Computed values

When a (211) slab of OTiZr₃ (space group Pm-3m, cubic) is calculated with r2SCAN, the γ_surf is 1.94 J/m². When a (001) slab of Mn₂N₉Ni₂Th₅ (space group I4/mmm, tetragonal) is calculated with r2SCAN+rVV10, the γ_surf is 2.22 J/m². When a (01-1) slab of Al₃GaTe₆ (space group P1, triclinic) is calculated with r2SCAN+rVV10, the γ_surf is 0.48 J/m². When a (100) slab of SnWO₄ (stannous tungstate) (space group Pnma, orthorhombic) is calculated with r2SCAN (remark: perhaps lowered by a distortion), the γ_surf is 0.19 J/m².